Tl2CdTiS4 [I-42m, #121] was studied in DFT-PBEsol, where its direction-averaged hole mass m_h (harmonic mean) equals 0.690 mₑ.

Within DFT (LDA), a 2D sheet of As5P (+0.75% biaxial strain in its plane) (remark: doubtful: the gap is so narrow that the bands may be inverted) is found to have a direction-averaged hole mass m_h (harmonic mean) of 0.097 mₑ.

Within rVV10, γ-glycine (C2H5NO2) [P31] (remark: doubtful) is found to have a direction-averaged hole mass m_h (harmonic mean) of 4.946 mₑ.

Within TASK, C18H15BrF3NO [P1, #1] (remark: doubtful) is found to have a direction-averaged hole mass m_h (harmonic mean) of 4.657 mₑ.

Hg4P6N12O [I-43m, #217] was studied in DFT-PBEsol, where its direction-averaged hole mass m_h (harmonic mean) equals 2.307 mₑ.

CsAuSe2 [P4/mbm, #127] was studied in DFT-r2SCAN, where its direction-averaged hole mass m_h (harmonic mean) equals 1.105 mₑ.

RhC6N6H3 [P-31m] (+2.4% biaxial strain in the (0001) plane) was studied in GLLB-SC, where its direction-averaged hole mass m_h (harmonic mean) equals 3.601 mₑ.

Within DFT-PBEsol, ordered NaGaSe0.5Te1.5 [Fmm2, #42] (+1.2% biaxial strain in the (010) plane) is found to have a direction-averaged hole mass m_h (harmonic mean) of 0.483 mₑ, a strain energy per atom of 1.297 meV/atom and a half-trace of the in-plane stress tensor (compression negative) of 0.747 GPa.

ScMnCl5 [C2/c, #15] was studied in HISS, where its direction-averaged hole mass m_h (harmonic mean) equals 1.991 mₑ and its largest atomic spin magnetic moment equals 4.550 μ_B.

Within DFT (LDA), Ca3GeO5 [P-43m, #215] (-1.5% biaxial strain in the (001) plane) (remark: doubtful) is found to have a direction-averaged hole mass m_h (harmonic mean) of 1.831 mₑ.

vacancy-ordered double perovskite Rb2SeBr6 [Fm-3m, #225] was studied in mTASK, where its direction-averaged hole mass m_h (harmonic mean) equals 2.311 mₑ.

RaAg2SiTe4 [I222, #23] was studied in DFT-r2SCAN (remark: doubtful: the gap is so narrow that the bands may be inverted), where its direction-averaged hole mass m_h (harmonic mean) equals 0.304 mₑ.

Within DFT-r2SCAN, SrSnOSe2 [P212121, #19] is found to have a direction-averaged hole mass m_h (harmonic mean) of 0.759 mₑ.

Within DFT-r2SCAN, chalcopyrite CdSiAs2 (+1% uniaxial strain along [001]) is found to have a direction-averaged hole mass m_h (harmonic mean) of 0.162 mₑ, a strain energy per atom of 0.345 meV/atom and a uniaxial stress (tension positive) of 0.515 GPa.

Within r²SCAN+rVV10, C2H6Cl5TaS [Cmc21, #36] is found to have a direction-averaged hole mass m_h (harmonic mean) of 6.641 mₑ.

C10H6Se2 [P-1, #2] (at 0.5 GPa) was studied in r²SCAN+D3(BJ), where its direction-averaged hole mass m_h (harmonic mean) equals 1.860 mₑ.

Within TM, GeTiO3 [Pm-3m] (remark: doubtful) is found to have a direction-averaged hole mass m_h (harmonic mean) of 1.458 mₑ.

monoclinic HfO2 [P21/c, #14] (-1.5% biaxial strain in the (001) plane) was studied in DFT-PBEsol (remark: doubtful), where its direction-averaged hole mass m_h (harmonic mean) equals 3.042 mₑ.

Y2O2Te [I4/mmm] was studied in DFT-r2SCAN, where its direction-averaged hole mass m_h (harmonic mean) equals 0.439 mₑ.

Pb2CdS2Se [Imm2] (+2.25% shear strain between [001] and [100]) was studied in optB86b-vdW, where its direction-averaged hole mass m_h (harmonic mean) equals 0.238 mₑ.

Within DFT-PBEsol, LaTiNO2 [I212121, #24] (+2% biaxial strain in the (001) plane) (remark: doubtful) is found to have a direction-averaged hole mass m_h (harmonic mean) of 0.993 mₑ.

Within DFT-r2SCAN, Pb3Cd3S2Se4 [P-3m1] is found to have a direction-averaged hole mass m_h (harmonic mean) of 0.351 mₑ, a Voigt–Reuss–Hill shear modulus of 28.46 GPa, an aggregate Young's modulus Y (VRH) of 74.16 GPa, an elastic stiffness coefficient c11 of 97.31 GPa and an elastic stiffness coefficient c12 of 43.77 GPa.

C4H9NO4Se [Pc, #7] was studied in r²SCAN+D3(BJ), where its direction-averaged hole mass m_h (harmonic mean) equals 2.262 mₑ.

Y2NiZnO6 [R-3, #148] (on the lattice of Y2PdZnO6) was studied in DFT-PBEsol, where its direction-averaged hole mass m_h (harmonic mean) equals 2.532 mₑ.

ordered MoOI0.5Cl3.5 [P1, #1] (at 2 GPa) was studied in GLLB-SC (remark: doubtful), where its direction-averaged hole mass m_h (harmonic mean) equals 2.390 mₑ.

C5H12Cl2N4OZn [P-1, #2] was studied in mTASK (remark: doubtful), where its direction-averaged hole mass m_h (harmonic mean) equals 5.401 mₑ.

FeC4N6 [P42/mnm, #136] was studied in DFT-PBEsol, where its direction-averaged hole mass m_h (harmonic mean) equals 1.255 mₑ, its Voigt–Reuss–Hill shear modulus equals 20.25 GPa, its aggregate Young's modulus Y (VRH) equals 55.56 GPa, its elastic stiffness coefficient c11 equals 59.85 GPa and its elastic stiffness coefficient c12 equals 53.17 GPa.

Within DFT (LDA), Sr4PbS5 [I4/mmm, #139] is found to have a direction-averaged hole mass m_h (harmonic mean) of 0.207 mₑ.

Within DFT (LDA), icosahedral boron arsenide (B6As) (+2.25% shear strain between [0001] and [11-20]) (remark: doubtful) is found to have a direction-averaged hole mass m_h (harmonic mean) of 0.782 mₑ.

Within N12, KSbF6 [R-3, #148] (remark: doubtful) is found to have a direction-averaged hole mass m_h (harmonic mean) of 6.083 mₑ.

Within rev-vdW-DF2, La2GeBr2 [P-3m1, #164] (remark: doubtful) is found to have a direction-averaged hole mass m_h (harmonic mean) of 0.889 mₑ.

PbMg2ZnTe4 [Pmm2] was studied in AM05 (remark: doubtful), where its direction-averaged hole mass m_h (harmonic mean) equals 0.533 mₑ.